{"formula": "Ni1 Rb2 S2", "case": "film with its surfaces parallel to the (010) planes, ~11 Å thick, indexed on the ordered crystal's axes, outermost S replaced by Se", "xc": "PBEsol", "average nearest-neighbor distance [Å]": 2.634, "z_max − z_min of the atomic positions [Å]": 10.04, "minimum distance d_min from a substitution site to any atom in the rest of the slab [Å]": 2.328}
{"formula": "Al3 Pt2 Rh1", "sg": "P4/mmm, tetragonal", "case": "(110) facet, 10.3-Å-thick slab", "xc": "r2SCAN", "average nearest-neighbor distance [Å]": 2.567, "film thickness (nucleus to nucleus) [Å]": 8.468, "shortest interatomic distance d_min [Å]": 2.491}
{"formula": "Au1 Cu1 Zr1", "case": "film with its surfaces parallel to the (100) planes, thickness ~8 Å, Ti replacing the outermost Au atoms", "xc": "PBEsol", "average nearest-neighbor distance [Å]": 2.684, "z_max − z_min of the atomic positions [Å]": 6.794, "minimum distance d_min from a substitution site to any atom in the rest of the slab [Å]": 2.639}
{"formula": "Al3 Hf3 Ir1 Si2", "sg": "P-62m, hexagonal", "case": "(10-10) facet, 5.7-Å-thick slab", "xc": "r2SCAN", "average nearest-neighbor distance [Å]": 2.585, "film thickness (nucleus to nucleus) [Å]": 4.417, "shortest interatomic distance d_min [Å]": 2.532}
{"formula": "Co1 Ge1 Mn1 Ti1", "sg": "F-43m, cubic", "case": "(110) facet, 4.1-Å-thick slab", "xc": "PBEsol", "average nearest-neighbor distance [Å]": 2.389, "film thickness (nucleus to nucleus) [Å]": 2.271, "shortest interatomic distance d_min [Å]": 2.373}
{"formula": "Sn4S5", "sg": "I4/m", "case": "(001) surface, 8.3 Å film", "xc": "PBEsol", "average nearest-neighbor distance [Å]": 2.658, "film thickness (nucleus to nucleus) [Å]": 5.988, "shortest interatomic distance d_min [Å]": 2.620}
{"formula": "Ba2 Cr1 F1 O3", "sg": "P4/nmm, tetragonal", "case": "(100) facet, 7.9-Å-thick slab", "xc": "HSE06", "average nearest-neighbor distance [Å]": 2.172, "film thickness (nucleus to nucleus) [Å]": 6.019, "shortest interatomic distance d_min [Å]": 1.811}
{"formula": "Mo2 Ta1 W1", "sg": "Immm, orthorhombic", "case": "(010) facet, 9.0-Å-thick slab", "xc": "r2SCAN", "average nearest-neighbor distance [Å]": 2.697, "film thickness (nucleus to nucleus) [Å]": 6.785, "shortest interatomic distance d_min [Å]": 2.663}
{"formula": "Rh1 Ta1", "sg": "Pmma, orthorhombic", "case": "(001) facet, 4.8-Å-thick slab", "xc": "PBEsol", "average nearest-neighbor distance [Å]": 2.682, "film thickness (nucleus to nucleus) [Å]": 2.780, "shortest interatomic distance d_min [Å]": 2.682}
{"formula": "Cl6 Cr1 Rb1 V1", "sg": "P312, trigonal", "case": "(11-20) facet, 12.4-Å-thick slab", "xc": "r2SCAN", "average nearest-neighbor distance [Å]": 2.449, "film thickness (nucleus to nucleus) [Å]": 11.97, "shortest interatomic distance d_min [Å]": 2.262}
{"formula": "Bi2Te3-type In2Te3", "case": "two-dimensional structure, 1 monolayer", "xc": "r²SCAN+D3(BJ)", "average nearest-neighbor distance [Å]": 2.923, "z_max − z_min of the atomic positions [Å]": 6.995, "cell parameter a [Å]": 4.227}
{"formula": "Mo1 N1 Ta1", "sg": "Cm, monoclinic", "case": "(010) facet, 4.4-Å-thick slab", "xc": "r2SCAN", "average nearest-neighbor distance [Å]": 2.014, "film thickness (nucleus to nucleus) [Å]": 3.147, "shortest interatomic distance d_min [Å]": 1.924}
{"formula": "Fe1 Mn4 Ni5", "sg": "C2/m, monoclinic", "case": "(110) facet, 7.7-Å-thick slab", "xc": "PBEsol", "average nearest-neighbor distance [Å]": 2.381, "film thickness (nucleus to nucleus) [Å]": 6.941, "shortest interatomic distance d_min [Å]": 2.277}
{"formula": "Ge1 In4 S3", "sg": "Pmmn, orthorhombic", "case": "(100) facet, 5.5-Å-thick slab", "xc": "r2SCAN", "average nearest-neighbor distance [Å]": 2.639, "film thickness (nucleus to nucleus) [Å]": 4.700, "shortest interatomic distance d_min [Å]": 2.566}
{"formula": "Ga2 La1 Pd2 Sc1", "case": "film with its surfaces parallel to the (10-10) planes, thickness ~12 Å, Al replacing the outermost Ga atoms", "xc": "PBEsol", "average nearest-neighbor distance [Å]": 2.667, "z_max − z_min of the atomic positions [Å]": 10.34, "minimum distance d_min from a substitution site to any atom in the rest of the slab [Å]": 2.458}
{"formula": "ordered GeSe0.5Te0.5", "sg": "Pmc21, orthorhombic", "case": "two-dimensional structure, 4L", "xc": "r²SCAN+rVV10", "average nearest-neighbor distance [Å]": 2.635}